Simulation summary

Crystal, Symmetry, Method, r2SCAN electron mean free path at 300 K [nm]
ScCu2Si2, I4/mmm, "phonons alone in r2SCAN, at 300 K", 19.4
LiCo2Si, Fm-3m, "phonons alone in r2SCAN, at 300 K", 25.6
ScSnH, P-6m2, "phonons alone in r2SCAN, at 300 K", 6.7
Pd2CdZn, I4/mmm, "phonons alone in r2SCAN, at 300 K", 32.5
Sc2AsSe, P63/mmc, "phonons alone in r2SCAN, at 300 K", 6.7
Re3Os, P63/mmc, "phonons alone in r2SCAN, at 300 K", 5.4
LaIr2GeSi, I4mm, "phonons alone in r2SCAN, at 300 K", 11.6
NiAuZn, P4mm, "phonons alone in r2SCAN, at 300 K", 16.1
Y2Al2I, P63/mmc, "phonons alone in r2SCAN, at 300 K", 9.6
Nb2Be3B, P-6m2, "phonons alone in r2SCAN, at 300 K", 8.7
KBa3Ge4, Imm2, "phonons alone in r2SCAN, at 300 K", 6.6
Pd4AuTl2Se2, P4/mmm, "phonons alone in r2SCAN, at 300 K", 4.8
LaRhIn5, P4/mmm, "phonons alone in r2SCAN, at 300 K", 13.8
L12 UIr3, -, "phonons alone in r2SCAN, at 300 K", 4.4
ZrGa2, Imma, "phonons alone in r2SCAN, at 300 K", 22.3
Li2Pt2H3, Cmmm, "phonons alone in r2SCAN, at 300 K", 25.5
HfAu, P4/nmm, "phonons alone in r2SCAN, at 300 K", 9.6
LiIrZnAl, F-43m, "phonons alone in r2SCAN, at 300 K", 14.3
CaPd5, P6/mmm, "phonons alone in r2SCAN, at 300 K", 6.1
Y3InH4, P4/mmm, "phonons alone in r2SCAN, at 300 K", 9.1
Y2GaSn3, Amm2, "phonons alone in r2SCAN, at 300 K", 5.3
CaIrAs, P213, "phonons alone in r2SCAN, at 300 K", 8.6
LaAu5, F-43m, "phonons alone in r2SCAN, at 300 K", 2.9
NiCuZn, P4mm, "phonons alone in r2SCAN, at 300 K", 24.2